Within r2SCAN-D4/SMD//B3LYP-D4 with no outer waters, the aqueous conversion of [NiCl2(OH)(H2O)3]⁻ (octahedral, triplet) to [NiCl2(OH)(H2O)]⁻ (tetrahedral, triplet) (balanced by liquid water) (remark: not checked against measurements) is found to have a ΔG°(25 °C) of 7.0 kJ mol⁻¹.

the aqueous conversion of [Ru(C2H3O2)2(H2O)4]⁺ (octahedral, doublet, ligand bound by 2 carboxyl O) to [Ru(C2H3O2)2(H2O)3]⁺ (octahedral, doublet, ligand bound by 3 carboxyl O) (balanced by liquid water; ligand, in any protonation state: acetate) was studied in LC-ωPBE-D3(BJ)/SMD//B3LYP-D4 with no outer waters (remark: not checked against measurements), where its ΔG°(25 °C) equals 10.3 kJ mol⁻¹.

the aqueous conversion of [VOF2(H2O)3]⁺ (distorted octahedral, singlet) to [VOF2(H2O)2]⁺ (square pyramidal, singlet) (balanced with H2O(l)) was studied in r2SCAN-D4/SMD//B3LYP-D4 with no outer waters (remark: not checked against measurements), where its ΔG°(25 °C) equals 15.3 kJ mol⁻¹.

the aqueous conversion of [Ti(H2NSO3)(OH)3(H2O)2] (distorted octahedral, singlet, ligand bound by 1 amide N) to [Ti(H2NSO3)(OH)3(H2O)] (octahedral, singlet, ligand bound by 1 amide N and 1 sulfuryl O) (balanced by liquid water; ligand, in any protonation state: sulfamate) was studied in LC-ωPBE-D3(BJ)/SMD//B3LYP-D4 with no outer waters (remark: not checked against measurements), where its ΔG°(25 °C) equals -12.0 kJ mol⁻¹.

the aqueous conversion of [PbF(OH)(H2O)2] (seesaw, singlet) to [PbF(OH)] (bent, singlet) (balanced by liquid water) was studied in PBE0-D3(BJ)/SMD//B3LYP-D4 with no outer waters (remark: not checked against measurements), where its ΔG°(25 °C) equals -2.4 kJ mol⁻¹.

Within PBE0-D3(BJ)/SMD//B3LYP-D4 with no outer waters, the aqueous conversion of [Ce(NH3)(H2O)8]³⁺ (tricapped trigonal prismatic, doublet) to [Ce(NH3)(H2O)6]³⁺ (capped octahedral, doublet) (balanced with H2O(l)) (remark: not checked against measurements) is found to have a ΔG°(25 °C) of -1.7 kJ mol⁻¹.

the aqueous conversion of [Zn(C3H3O4)(H2O)5]⁺ (octahedral, singlet, ligand bound by 1 carboxyl O, protonated at carboxyl O) to [Zn(C3H3O4)(H2O)3]⁺ (trigonal bipyramidal, singlet, ligand bound by 2 carboxyl O, protonated at carboxyl O) (balanced by liquid water; ligand, in any protonation state: malonate) was studied in ωB97M-V/SMD//B3LYP-D4 with no outer waters (remark: not checked against measurements), where its ΔG°(25 °C) equals 6.6 kJ mol⁻¹.

the aqueous conversion of [Zn(CH2N5)(OH)(H2O)2] (distorted tetrahedral, singlet, ligand bound by 1 ring N) to [Zn(CH2N5)(OH)(H2O)3] (trigonal bipyramidal, singlet, ligand bound by 1 ring N) (balanced by liquid water; ligand, in any protonation state: 5-aminotetrazolate) was studied in ωB97M-V/SMD//B3LYP-D4 with no outer waters (remark: not checked against measurements), where its ΔG°(25 °C) equals 3.4 kJ mol⁻¹.

Within ωB97M-V/SMD//B3LYP-D4 with no outer waters, the aqueous conversion of [CeF3(OH)]⁻ (tetrahedral, doublet) to [CeF3(OH)(H2O)2]⁻ (octahedral, doublet) (balanced with H2O(l)) (remark: not checked against measurements) is found to have a ΔG°(25 °C) of 7.7 kJ mol⁻¹.

Within ωB97M-V/SMD//B3LYP-D4 with no outer waters, the reaction [InCl2(OH)(H2O)3] (octahedral, singlet) → [InCl2(OH)(H2O)2] (trigonal bipyramidal, singlet) in water (balanced with H2O(l)) (remark: not checked against measurements) is found to have a ΔG°(25 °C) of -0.4 kJ mol⁻¹.

the aqueous conversion of [Si(C2O4)2(H2O)2] (octahedral, singlet, ligand bound by 4 carboxyl O) to [Si(C2HO4)(C2O4)(OH)(H2O)2] (octahedral, singlet, ligand bound by 3 carboxyl O, protonated at carboxyl O) (balanced by liquid water; ligand, in any protonation state: oxalate) was studied in PBE0-D3(BJ)/SMD//B3LYP-D4 with no outer waters (remark: not checked against measurements), where its ΔG°(25 °C) equals 24.3 kJ mol⁻¹.

Within r2SCAN-D4/SMD//B3LYP-D4 with no outer waters, the aqueous conversion of [Co(C3H6NO3)(H2O)4]⁺ (octahedral, quartet, ligand bound by 1 amine N and 1 carboxyl O, protonated at alcohol O) to [Co(C3H6NO3)(H2O)3]⁺ (octahedral, quartet, ligand bound by 1 alcohol OH, 1 amine N and 1 carboxyl O, protonated at coordinated alcohol O) (balanced by liquid water; ligand, in any protonation state: L-serinate) (remark: not checked against measurements) is found to have a ΔG°(25 °C) of 0.7 kJ mol⁻¹.

Within r2SCAN-D4/SMD//B3LYP-D4 with no outer waters, the aqueous conversion of [Cu(H3SiO4)(OH)(H2O)3] (square pyramidal, doublet, ligand bound by 1 O, protonated at O ×3) to [Cu(H3SiO4)(OH)(H2O)2] (square planar, doublet, ligand bound by 1 O, protonated at O ×3) (balanced by liquid water; ligand, in any protonation state: silicate) (remark: not checked against measurements) is found to have a ΔG°(25 °C) of 6.5 kJ mol⁻¹.

the aqueous conversion of [Cu(HO2)3(H2O)]⁻ (square planar, doublet, ligand bound by 3 O, protonated at O ×3) to [Cu(HO2)2(H2O2)(OH)(H2O)]⁻ (square pyramidal, doublet, ligand bound by 2 O and 1 OH, protonated at O ×3 and coordinated O) (balanced by liquid water; ligand, in any protonation state: peroxide) was studied in r2SCAN-D4/SMD//B3LYP-D4 with no outer waters (remark: not checked against measurements), where its ΔG°(25 °C) equals 22.4 kJ mol⁻¹.

the aqueous conversion of [Zn(H2P2O7)(H2O)4] (octahedral, singlet, ligand bound by 2 phosphoryl O, protonated at phosphoryl O ×2) to [Zn(H2P2O7)(H2O)5] (octahedral, singlet, ligand bound by 1 phosphoryl O, protonated at phosphoryl O ×2) (balanced by liquid water; ligand, in any protonation state: pyrophosphate) was studied in LC-ωPBE-D3(BJ)/SMD//B3LYP-D4 with no outer waters (remark: not checked against measurements), where its ΔG°(25 °C) equals 12.7 kJ mol⁻¹.

Within ωB97M-V/SMD//B3LYP-D4 with no outer waters, the aqueous conversion of [In(CH3N5)(OH)2(H2O)3]⁺ (distorted octahedral, singlet, ligand bound by 1 ring N, protonated at ring N) to [In(CH2N5)(OH)(H2O)4]⁺ (octahedral, singlet, ligand bound by 1 ring N) (balanced by liquid water; ligand, in any protonation state: 5-aminotetrazolate) (remark: not checked against measurements) is found to have a ΔG°(25 °C) of 2.3 kJ mol⁻¹.